Computed values

CrSc6Te2 (P-62m) by DFT (r2SCAN) → ħω_p 1.31 eV, Fermi-surface rms average of v_F 1.61 ×10⁵ m/s, ρ·λ 47.2 ×10⁻¹⁶ Ω m², ħω_p,min 1.16 eV, maximum Drude plasma frequency 1.58 eV, ρλ product along the best axis 33.4 ×10⁻¹⁶ Ω m²
AuLuNi4 (F-43m) by DFT (r2SCAN) → ħω_p 3.20 eV, Fermi-surface rms average of v_F 2.35 ×10⁵ m/s, ρ·λ 14.3 ×10⁻¹⁶ Ω m², degree of transport spin polarisation -4 %
MoTi2 (C2/m) by DFT (r2SCAN) → ħω_p 3.52 eV, Fermi-surface rms average of v_F 2.80 ×10⁵ m/s, ρ·λ 12.2 ×10⁻¹⁶ Ω m², ħω_p,min 3.30 eV, maximum Drude plasma frequency 3.82 eV, ρλ product along the best axis 10.3 ×10⁻¹⁶ Ω m²
B2Co5Sc2Ta (P4/mbm) by DFT (r2SCAN) → ħω_p 2.65 eV, Fermi-surface rms average of v_F 3.29 ×10⁵ m/s, ρ·λ 24.9 ×10⁻¹⁶ Ω m², ħω_p,min 1.54 eV, maximum Drude plasma frequency 4.04 eV, ρλ product along the best axis 11.8 ×10⁻¹⁶ Ω m²
As2HfTi (P6_3mc) by DFT (r2SCAN) → ħω_p 2.58 eV, Fermi-surface rms average of v_F 3.44 ×10⁵ m/s, ρ·λ 27.7 ×10⁻¹⁶ Ω m², ħω_p,min 2.00 eV, maximum Drude plasma frequency 2.83 eV, ρλ product along the best axis 24.3 ×10⁻¹⁶ Ω m²
CrGaRuTi (F-43m) by DFT (r2SCAN) → ħω_p 0.70 eV, Fermi-surface rms average of v_F 2.58 ×10⁵ m/s, ρ·λ 317 ×10⁻¹⁶ Ω m², degree of transport spin polarisation 54 %
HgCrIrO6 (C2) by DFT (r2SCAN) → ħω_p 0.59 eV, Fermi-surface rms average of v_F 1.19 ×10⁵ m/s, ρ·λ 180 ×10⁻¹⁶ Ω m², ħω_p,min 0.44 eV, maximum Drude plasma frequency 0.80 eV, ρλ product along the best axis 112 ×10⁻¹⁶ Ω m²
As3Ca2GaNi4 (P-4m2) by DFT (r2SCAN) → ħω_p 4.49 eV, Fermi-surface rms average of v_F 4.53 ×10⁵ m/s, ρ·λ 11.6 ×10⁻¹⁶ Ω m², ħω_p,min 4.06 eV, maximum Drude plasma frequency 4.69 eV, ρλ product along the best axis 10.4 ×10⁻¹⁶ Ω m²
In17Sr2 (R-3m) by DFT (r2SCAN) → ħω_p 4.33 eV, Fermi-surface rms average of v_F 7.26 ×10⁵ m/s, ρ·λ 20.2 ×10⁻¹⁶ Ω m², ħω_p,min 4.30 eV, maximum Drude plasma frequency 4.41 eV, ρλ product along the best axis 19.7 ×10⁻¹⁶ Ω m²
CCaLa3 (P2_1/c) by DFT (r2SCAN) → ħω_p 1.23 eV, Fermi-surface rms average of v_F 1.79 ×10⁵ m/s, ρ·λ 63.6 ×10⁻¹⁶ Ω m², ħω_p,min 1.12 eV, maximum Drude plasma frequency 1.42 eV, ρλ product along the best axis 50.1 ×10⁻¹⁶ Ω m²
MgInF6 (Fm-3m) by DFT (r2SCAN) → ħω_p 1.34 eV, Fermi-surface rms average of v_F 1.19 ×10⁵ m/s, ρ·λ 33.6 ×10⁻¹⁶ Ω m², degree of transport spin polarisation -100 %
GaSb3Zr5 (P6_3/mcm) by DFT (r2SCAN) → ħω_p 2.09 eV, Fermi-surface rms average of v_F 3.23 ×10⁵ m/s, ρ·λ 40.5 ×10⁻¹⁶ Ω m², ħω_p,min 2.07 eV, maximum Drude plasma frequency 2.10 eV, ρλ product along the best axis 40.2 ×10⁻¹⁶ Ω m²